Crystal; Symmetry; Case; Method; Remark; Phonon-scattering resonance frequency f_res [THz]
zincblende GeSi; F-43m; Mn dopant on a Si site, ordered structure, neutral charge state, 3 unpaired electrons; HSE06 (partly with r²SCAN force constants) + T-matrix; "not checked against measurements; leaves out scattering by the defect's spin or reorientation; rough, as its electronic state depends on the k-points; the real, disordered material conducts heat much less well"; 1.8